Calculated properties

According to transition-state theory on rev-vdW-DF2//r²SCAN+rVV10, MoO2Br2 adsorbed on a full inhibitor layer of butanethiol (bound by BuSH → C4H9S* + ½ H2; 6.1 per nm²), less one molecule per cell, on clean W(110) (1.48 nm² slab cell, gas phase at 10 Pa) (remark: not checked against measurements; it binds more strongly between the inhibitors; the adsorbed precursor is ionized, so this holds only at about one per cell; the reference layer relaxed to a lower form; with estimated vibrations) has a log10 of the equilibrium fractional coverage by the intact molecule, ignoring reactions (400 °C) of -7.4.
At the r²SCAN+rVV10 level, the reaction O-H* + Ru(EtCp)2 → O-Ru(EtCp)* + EtCpH (Ru(EtCp)2 = bis(ethylcyclopentadienyl)ruthenium) at a full inhibitor layer of (dimethylamino)dimethyl(3,3,3-trifluoropropyl)silane (bound by SiMe2(C2H4CF3)(NMe2) + H* → SiC5H10F3* + C2H7N; 2.1 per nm²), less one molecule per cell, on a-SiO$_{2}$ (4.1 OH/nm²) (supercell area of 1.45 nm²) (remark: not checked against measurements; one patch of a glass that a learned potential made; the slab has a lower form) shows a reaction energy (from the separated reactants to the adsorbed products) of 0.28 eV and a reaction energy (from the separated reactants to the separated products) of 1.77 eV.
At the r²SCAN+rVV10 level, the reaction CoCp2 → C10H9Co* + H* (by C-H scission; CoCp2 = bis(cyclopentadienyl)cobalt) at a full inhibitor layer of acetic acid (bound by AcOH → C2H3O2* + ½ H2; 7.6 per nm²), less one molecule per cell, on bare Ru(0001) (1.57 nm² cell) shows a reacting C-H distance at the transition state of 1.68 Å, a reacting H-Ru distance at the transition state of 1.92 Å and a reacting C-Ru distance at the transition state of 3.51 Å.
According to transition-state theory on optB88-vdW//r²SCAN+rVV10, the reaction CoCp(CO)2 → Co(C5H5)(CO)* + CO (CoCp(CO)2 = dicarbonyl(cyclopentadienyl)cobalt) on amorphous HfO2 with 6.7 OH per nm² (1.19 nm² cell, gas at 10 Pa) (remark: not checked against measurements; one patch of a glass that a learned potential made; other bonds change too) has a Arrhenius activation energy of desorption of the gaseous product (250 °C) of 0.20 eV and a log10 of the rate constant of desorption of the gaseous product in s⁻¹ (250 °C) of 12.7.
According to transition-state theory on rev-vdW-DF2//r²SCAN+rVV10, bis(ethylcyclopentadienyl)ruthenium adsorbed on a full inhibitor layer of imidazole (bound by imidazole → C3H3N2* + ½ H2; 6.1 per nm²) on clean Cu(111) (1.48 nm² slab cell, gas phase at 10 Pa) (remark: not checked against measurements; with estimated vibrations) has a log10 of the equilibrium fractional coverage by the intact molecule, ignoring reactions (250 °C) of -9.5.
At the optB88-vdW//r²SCAN+rVV10 level, the reaction Mo(CO)6 → Mo(CO)5* + CO* at a full inhibitor layer of 3-hexyne (bound by hexyne → C6H9* + ½ H2; 3.3 per nm²), less one molecule per cell, on clean Mo(110) (supercell area of 1.54 nm²) (remark: not checked against measurements; from a constrained structure, not a true saddle; other bonds change too; the inhibitors move aside, over an unknown barrier; the top may be a constrained point on the way into the layer) shows a transition-state energy (relative to the separated reactants) of -0.28 eV and a shift of the transition-state energy by the inhibitor (inhibited less uninhibited surface, each at its best site) of 4.04 eV.
At the transition-state theory on r²SCAN+rVV10 level, the reaction HfCl4 → HfCl3* + Cl* at a full inhibitor layer of aniline (bound by aniline → C6H6N* + ½ H2; 3.4 per nm²) on clean tungsten-terminated WC(0001) (0.88 nm² slab cell, gas phase at 10 Pa) (remark: not checked against measurements; the inhibitors move aside, over an unknown barrier; the layer has a lower form; with estimated vibrations) shows a Arrhenius activation energy of the reaction from the adsorbed state (250 °C) of 1.16 eV, a log10 of the prefactor of the reaction from the adsorbed state in s⁻¹ (250 °C) of 13.1, a log10 of the rate constant of the reaction from the adsorbed state in s⁻¹ (250 °C) of 1.9, a log10 of the reverse rate constant in s⁻¹ (250 °C) of -8.7 and a log10 of the reaction probability per collision (250 °C) of -7.5.
According to transition-state theory on optB88-vdW//r²SCAN+rVV10, the reaction MoCl5 → MoCl4* + Cl* at a full inhibitor layer of isopropanol (bound by iPrOH → C3H7O* + ½ H2; 5.0 per nm²) on bare TiN(100) surface (1.78 nm² slab cell, gas phase at 10 Pa) (remark: not checked against measurements; a product has no bond to the surface, and might desorb; each molecule is taken to wait as the bound ion; from a constrained structure, not a true saddle; with estimated vibrations) has a log10 of the reverse rate constant in s⁻¹ (400 °C) of 8.9.